DFT results

## monoclinic Cs2AuZnO [P2_1/m, #11]
r2SCAN+rVV10 results
magnitude of C_Q(O): 2.63 MHz
position of the highest-frequency peak in the oxygen NQR spectrum: 0.757 MHz

## triclinic C7H12ClNO3S [P-1, #2]
r2SCAN+rVV10 results
magnitude of C_Q(S): 27.7 MHz
position of the highest-frequency peak in the sulfur NQR spectrum: 14.4 MHz
Cl-site V_zz: 2.97 ×10²¹ V/m²
Cl quadrupolar asymmetry parameter η_Q: 0.78
magnitude of C_Q(Cl): 5.87 MHz
position of the highest-frequency peak in the chlorine NQR spectrum: 3.22 MHz

## tetragonal Sc2Ti2CBi2 [I4/mmm, #139]
r²SCAN results
magnitude of C_Q(Bi): 32.7 MHz
position of the highest-frequency peak in the bismuth NQR spectrum: 5.41 MHz

## monoclinic NiS2 [P2_1/c, #14]
r2SCAN+rVV10 results
magnitude of C_Q(S): 31.1 MHz
position of the highest-frequency peak in the sulfur NQR spectrum: 16.1 MHz

## orthorhombic SrAl [Cmcm, #63]
r²SCAN results
magnitude of C_Q(Al): 5.52 MHz
position of the highest-frequency peak in the aluminum NQR spectrum: 1.65 MHz

## KBiZn2Cl8 [R-3]
r2SCAN+rVV10 results
magnitude of C_Q(Bi): 12.2 MHz
position of the highest-frequency peak in the bismuth NQR spectrum: 2.03 MHz
Zn-site V_zz: -5.09 ×10²¹ V/m²
Zn quadrupolar asymmetry parameter η_Q: 0.00
magnitude of C_Q(Zn): 15.0 MHz
position of the highest-frequency peak in the zinc NQR spectrum: 4.50 MHz

## trigonal BaCrAsO6 [P312, #149]
r2SCAN+U results
magnitude of C_Q(Cr): 40.8 MHz
position of the highest-frequency peak in the chromium NQR spectrum: 20.4 MHz
As-site V_zz: -0.34 ×10²¹ V/m²
As quadrupolar asymmetry parameter η_Q: 0.24
magnitude of C_Q(As): 2.58 MHz
position of the highest-frequency peak in the arsenic NQR spectrum: 1.30 MHz

## monoclinic CaNF [C2/m, #12]
r²SCAN results
magnitude of C_Q(N): 0.808 MHz
position of the highest-frequency peak in the nitrogen NQR spectrum: 0.714 MHz
F-site V_zz: -1.33 ×10²¹ V/m²
F quadrupolar asymmetry parameter η_Q: 0.18

## BiScO3 [R-3]
r²SCAN results
magnitude of C_Q(Sc): 4.93 MHz
position of the highest-frequency peak in the scandium NQR spectrum: 1.06 MHz
O-site V_zz: -3.31 ×10²¹ V/m²
O quadrupolar asymmetry parameter η_Q: 0.94
magnitude of C_Q(O): 2.05 MHz
position of the highest-frequency peak in the oxygen NQR spectrum: 0.548 MHz

## rhombohedral CaSc2Au4Al [R-3m, #166]
r²SCAN results
magnitude of C_Q(Sc): 18.6 MHz
position of the highest-frequency peak in the scandium NQR spectrum: 3.98 MHz
Al-site V_zz: -1.00 ×10²¹ V/m²
Al quadrupolar asymmetry parameter η_Q: 0.00
magnitude of C_Q(Al): 3.55 MHz
position of the highest-frequency peak in the aluminum NQR spectrum: 1.06 MHz

## rhombohedral Rb4La3SbS8 [R-3m, #166]
r2SCAN+rVV10 results
magnitude of C_Q(Sb): 34.4 MHz
position of the highest-frequency peak in the antimony NQR spectrum: 10.3 MHz

## monoclinic Ca2AlTiO6 [P2_1/c, #14]
r²SCAN results
magnitude of C_Q(Al): 0.365 MHz
position of the highest-frequency peak in the aluminum NQR spectrum: 0.107 MHz
Ti-site V_zz: 0.34 ×10²¹ V/m²
Ti quadrupolar asymmetry parameter η_Q: 0.27
magnitude of C_Q(Ti): 2.04 MHz
position of the highest-frequency peak in the titanium NQR spectrum: 0.435 MHz

## tetragonal ordered Ba0.5Sr0.5MoO3 [I4/mmm, #139]
r2SCAN+U results
magnitude of C_Q(Sr): 13.1 MHz
position of the highest-frequency peak in the strontium NQR spectrum: 2.18 MHz
Mo-site V_zz: 2.47 ×10²¹ V/m²
Mo quadrupolar asymmetry parameter η_Q: 0.00
magnitude of C_Q(Mo): 1.31 MHz
position of the highest-frequency peak in the molybdenum NQR spectrum: 0.394 MHz

## Y6CoSb2 [P-62m]
r2SCAN+rVV10 results
magnitude of C_Q(Sb): 34.3 MHz
position of the highest-frequency peak in the antimony NQR spectrum: 10.3 MHz

## orthorhombic SrMn2S4 [Fdd2, #43]
r²SCAN results
magnitude of C_Q(Mn): 15.1 MHz
position of the highest-frequency peak in the manganese NQR spectrum: 4.06 MHz

## Ca2ZnAl2 [Immm]
r²SCAN results
magnitude of C_Q(Zn): 11.9 MHz
position of the highest-frequency peak in the zinc NQR spectrum: 3.55 MHz
Al-site V_zz: 0.75 ×10²¹ V/m²
Al quadrupolar asymmetry parameter η_Q: 0.46
magnitude of C_Q(Al): 2.66 MHz
position of the highest-frequency peak in the aluminum NQR spectrum: 0.769 MHz

## tetragonal NbCoAl5 [P4/mmm, #123]
r²SCAN results
magnitude of C_Q(Co): 30.3 MHz
position of the highest-frequency peak in the cobalt NQR spectrum: 6.50 MHz

## orthorhombic Eu2VSbO7 [Ima2, #46]
r²SCAN results
magnitude of C_Q(Sb): 123 MHz
position of the highest-frequency peak in the antimony NQR spectrum: 36.5 MHz

## orthorhombic BaIn4Ga2 [Cmmm, #65]
r²SCAN results
magnitude of C_Q(Ga): 4.20 MHz
position of the highest-frequency peak in the gallium NQR spectrum: 2.31 MHz

## tetragonal Ba2Au3GaSb4 [P-4m2, #115]
r2SCAN+rVV10 results
magnitude of C_Q(Ga): 21.4 MHz
position of the highest-frequency peak in the gallium NQR spectrum: 10.7 MHz

## orthorhombic TiZnAl [Imma, #74]
r²SCAN results
magnitude of C_Q(Zn): 3.66 MHz
position of the highest-frequency peak in the zinc NQR spectrum: 1.04 MHz
Al-site V_zz: 0.88 ×10²¹ V/m²
Al quadrupolar asymmetry parameter η_Q: 0.04
magnitude of C_Q(Al): 3.14 MHz
position of the highest-frequency peak in the aluminum NQR spectrum: 0.941 MHz

## Ba3ZnTa2O9 [P-3m1]
r²SCAN results
magnitude of C_Q(Ta): 230 MHz
position of the highest-frequency peak in the tantalum NQR spectrum: 49.2 MHz

## RbSbF6 [R-3]
r²SCAN results
magnitude of C_Q(Sb): 23.5 MHz
position of the highest-frequency peak in the antimony NQR spectrum: 7.05 MHz
F-site V_zz: 15.3 ×10²¹ V/m²
F quadrupolar asymmetry parameter η_Q: 0.08

## Ti3VMo [P21/m]
r²SCAN results
magnitude of C_Q(Mo): 0.565 MHz
position of the highest-frequency peak in the molybdenum NQR spectrum: 0.164 MHz

## orthorhombic RbNb3VCl11 [Pnma, #62]
r2SCAN+U results
magnitude of C_Q(V): 0.792 MHz
position of the highest-frequency peak in the vanadium NQR spectrum: 0.169 MHz

## tetragonal BaAg2GeAs [I4mm, #107]
r²SCAN results
magnitude of C_Q(As): 111 MHz
position of the highest-frequency peak in the arsenic NQR spectrum: 55.6 MHz

## monoclinic Pd8SbAs2 [C2/m, #12]
r²SCAN results
magnitude of C_Q(As): 32.0 MHz
position of the highest-frequency peak in the arsenic NQR spectrum: 16.6 MHz

## tetragonal TaAu2Zn [P4/mmm, #123]
r²SCAN results
magnitude of C_Q(Zn): 0.806 MHz
position of the highest-frequency peak in the zinc NQR spectrum: 0.242 MHz

## tetragonal Ti2Ni2GaBi [I-42d, #122]
r²SCAN results
magnitude of C_Q(Ni): 16.7 MHz
position of the highest-frequency peak in the nickel NQR spectrum: 9.51 MHz
Ga-site V_zz: -1.99 ×10²¹ V/m²
Ga quadrupolar asymmetry parameter η_Q: 0.00
magnitude of C_Q(Ga): 8.22 MHz
position of the highest-frequency peak in the gallium NQR spectrum: 4.11 MHz

## orthorhombic SrCu2S2 [Fddd, #70]
r²SCAN results
magnitude of C_Q(Cu): 14.3 MHz
position of the highest-frequency peak in the copper NQR spectrum: 7.91 MHz
S-site V_zz: -3.96 ×10²¹ V/m²
S quadrupolar asymmetry parameter η_Q: 0.13
magnitude of C_Q(S): 6.64 MHz
position of the highest-frequency peak in the sulfur NQR spectrum: 3.33 MHz

## trigonal BaZrTeO6 [P-31c, #163]
r²SCAN results
magnitude of C_Q(Zr): 31.1 MHz
position of the highest-frequency peak in the zirconium NQR spectrum: 9.33 MHz
Te-site V_zz: 0.033 ×10²¹ V/m²
Te quadrupolar asymmetry parameter η_Q: 0.00
O-site V_zz: 9.85 ×10²¹ V/m²
O quadrupolar asymmetry parameter η_Q: 0.15

## orthorhombic TiPt4In [Cmcm, #63]
r²SCAN results
magnitude of C_Q(In): 300 MHz
position of the highest-frequency peak in the indium NQR spectrum: 50.0 MHz